Calculated properties

tetragonal Pr2Mn3CoGe4 (P-4m2) was studied in PBEsol, where its incompressibility equals 120 GPa.

Within r2SCAN+rVV10, tetragonal NaZn2GaSe4 (I-4) is found to have an incompressibility of 54 GPa.

orthorhombic ThFe2Co3 (Cmmm) was studied in r2SCAN, where its incompressibility equals 138 GPa.

Within r2SCAN, rhombohedral Sc3ZrIr3 (R-3) (no spin) is found to have an incompressibility of 157 GPa.

monoclinic LaTaO4 was studied in r2SCAN, where its incompressibility equals 140 GPa.

hexagonal Nb3S4 (P63/m) was studied in r2SCAN, where its incompressibility equals 94 GPa.

tetragonal ZnIn2SiAs4 (I-42m) was studied in r2SCAN, where its incompressibility equals 65 GPa.

Within r2SCAN+rVV10, monoclinic Sn3Se4 (C2/m) is found to have an incompressibility of 38 GPa.

Within r2SCAN, orthorhombic Mg2TeO5 (Cmcm) is found to have an incompressibility of 132 GPa.

Within r2SCAN+rVV10, tetragonal AgInS2 is found to have an incompressibility of 62 GPa. Experiment gives it a bulk modulus of 54.1 GPa (chalcopyrite).

Within r2SCAN, trigonal Ti2SnO6 (P-31m) is found to have an incompressibility of 222 GPa.

Ba2MnB6O12 (R-3) was studied in r2SCAN+U, where its incompressibility equals 66 GPa.

hexagonal BaAgP (P63/mmc) was studied in r2SCAN, where its incompressibility equals 56 GPa.

Within r2SCAN, rhombohedral SrPb2SnTe4 (R-3m) is found to have an incompressibility of 41 GPa.

Within r2SCAN, orthorhombic AgAlTeSe (I212121) is found to have an incompressibility of 50 GPa.

TiPtAl (P63/mmc) was studied in r2SCAN, where its incompressibility equals 170 GPa.

6H-Ba3ErMn2O9 was studied in r2SCAN, where its incompressibility equals 135 GPa.

ZrW3N4 (Pm-3m) was studied in r2SCAN, where its incompressibility equals 344 GPa.

Within r2SCAN+rVV10, cubic BAs (F-43m) is found to have an incompressibility of 143 GPa. Measurements on it find a bulk modulus of 148 GPa (cubic).

Within r2SCAN+rVV10, rhombohedral Li4BaAs2 (R-3m) is found to have an incompressibility of 38 GPa.

Within r2SCAN, monoclinic V8Mn2Fe (C2/m) is found to have an incompressibility of 89 GPa.

Within r2SCAN, CaBeO2 (P3121) is found to have an incompressibility of 144 GPa.

orthorhombic Ca4NiZn3 (Pmm2) was studied in r2SCAN, where its incompressibility equals 37 GPa.

Within r2SCAN+rVV10, skutterudite Ge3Ir2S3 is found to have an incompressibility of 139 GPa.